DFT results

We ran LAK on ordered NaMnAs0.5Sb0.5 (P4mm) and found that its net magnetic moment μ is 0.0 Bohr magnetons per atom.
We ran DFT-LDA on ordered W0.75Mo0.25O3 (P4mm) (+1% biaxial strain parallel to (001)) (remark: doubtful: the gap is so narrow that the bands may be crossed or inverted) and found that its calculated band gap E_g is 0.0 eV.
When Mn3Sc2O8 (Cmce) is calculated with PBE+U, the net magnetic moment μ is 0.8 Bohr magnetons per atom.
We ran BLYP on In4N2PSb (Cm) (-1% biaxial strain parallel to (001)) and found that its density of states within about 0.2 eV of the Fermi energy is 0.169 states/eV per atom.
When ordered Ta0.5Nb0.5Mo2P3 (Cm) (-4.5% equibiaxial strain in (100), other strain components zero) is calculated with DFT (r2SCAN), the calculated band gap E_g is 0.0 eV.
When CdNa6I8 (Fm-3m) is calculated with DFT-LDA (remark: doubtful), the hole effective mass (harmonic mean over directions) is 1.307 m0.
We ran rVV10 on SbBN2 (Cm) (using the AlBN2 cell parameters) (remark: doubtful) and found that its density of states within about 0.4 eV of the Fermi energy is 0.111 states/eV per atom.
We ran DFT (PBEsol) on CoP2O6 (P42/mnm) and found that its ρ_calc is 4.926 g/cm^3, its average distance from each atom to its closest neighbor is 1.748 angstrom, its length of lattice vector a is 4.249 angstrom, its c lattice constant is 8.099 angstrom and its ⟨d⟩ from the P site to its 6 NNs is 1.737 angstrom.